DFT results

Pb3Zn2Se2Te3 (space group Imm2) by r2SCAN meta-GGA (remark: doubtful: the gap is so narrow that the bands may be inverted) => orientationally averaged effective hole mass (harmonic average) 0.472 m_0